Q: What does r2SCAN+rVV10 with HSE06 band edges + a hydrogenic model with r2SCAN's band mass give for B on Sb's site in GaAlSb2 (P-4m2) (an ordered alloy, in the growth that favours it most, with chemical potentials relative to the elements of -0.07 eV for B and -0.41 eV for Sb) (remark: not checked against measurements)?
A: The formation energy at the VBM for charge state 0 is 2.81 eV and the formation energy at the VBM for charge state -1 is 2.83 eV.

Task: estimate the r2SCAN with HSE06 band edges + a polaron self-interaction correction result for the Li_Mg defect in ordered Mg0.25Zn0.75Se (P-43m) (ordered alloy, under the most favorable growth conditions for the defect, Δμ_Li = -2.13 eV and Δμ_Mg = -2.91 eV relative to the elemental phases) (remark: not checked against measurements).
Answer: formation energy at the VBM for charge state 0 0.94 eV

Task: estimate the hybrid DFT (HSE06) result for interstitial As in h-BN (P63/mmc) (with the pure elements as reservoirs) (remark: a lower state may be missing; not checked against measurements).
Answer: formation energy at the VBM for charge state -3 18.61 eV

Q: What does r2SCAN with HSE06 band edges give for the Mo_i defect in Si2CN4 (Aea2) (with the chemical potential of molybdenum at -1.71 eV with respect to the elemental reference phase) (remark: a lower state may be missing; the host itself is unstable; the chemical potentials are unsure; an unsure finite-size correction; not checked against measurements)?
A: The formation energy at the VBM for charge state +4 is 1.16 eV, the formation energy at the VBM for charge state +3 is 0.29 eV, the formation energy at the VBM for charge state +2 is 1.12 eV, the formation energy at the VBM for charge state -3 is 18.51 eV and the formation energy at the VBM for charge state -4 is 24.02 eV.

Task: estimate the r2SCAN with HSE06 band edges result for the Cu_i defect in diamond (C) (at the chemical-potential limit giving the lowest formation energy, Δμ(Cu) = 0 eV (elemental reference)) (remark: a lower state may be missing; not checked against measurements).
Answer: formation energy at the VBM for charge state -1 21.98 eV

Q: What does r2SCAN+rVV10 with HSE06 band edges give for the Mn_i defect in paraguanajuatite (Bi2Se3) (at the chemical-potential limit giving the lowest formation energy, Δμ(Mn) = -1.26 eV (elemental reference)) (remark: a lower state may be missing; not checked against measurements)?
A: The formation energy at the VBM for charge state +3 is -0.46 eV, the formation energy at the VBM for charge state +2 is -0.69 eV and the energy of defect formation with the Fermi level at the gap centre is 0.12 eV.

Task: estimate the r2SCAN+rVV10 with HSE06 band edges result for Ag on Al's site in Al4Sb3As (P-43m) (an ordered alloy, in the growth that favours it most, with chemical potentials relative to the elements of 0 eV for Ag and -0.48 eV for Al) (remark: not checked against measurements).
Answer: formation energy at the VBM for charge state 0 1.68 eV and formation energy at the VBM for charge state -2 3.24 eV

Q: What does r2SCAN with HSE06 band edges give for Er on Dy's site in Dy2O3 (Ia-3) (on the 8a site with 6 O neighbours at a mean 2.28 Å, with chemical potentials relative to the elements of 0 eV for Er and 0 eV for Dy) (remark: the guest's 4f shell is frozen; not checked against measurements)?
A: The formation energy at the VBM for charge state 0 is -0.11 eV, the formation energy at the VBM for charge state -2 is 11.24 eV and the energy of defect formation with the Fermi level at the gap centre is -0.11 eV.